Computed values

Q: What does r²SCAN+rVV10 give for an interstitial O atom (O(i)) in AlGaSb2 [P-4m2] (atomically ordered alloy)?
A: The distance from the O atom to its nearest neighbour, Al (charge 0) is 1.69 Å and the distance from the O atom to its nearest neighbour, Al (charge -2) is 1.82 Å.